{"formula": "adsorbate-free Mo(110)", "case": "surface Mo atom (bonded to 10 Mo, and to N of the adsorbate; 0.2 Å above the adsorbate-free surface's top heavy atom; one of 3 alike) beside intact adsorbed Hf(NEtMe)4, adsorbed at an areal density of 0.65/nm²", "xc": "RPBE ΔSCF on r²SCAN+rVV10 geometries", "remark": "its lab check passed, but had no case like this", "Mo 3d5/2 binding energy (referenced to the Fermi level, calibrated to one measured line) [eV]": 227.76, "ΔEB(Mo 3d5/2) relative to the substrate line [eV]": -0.14}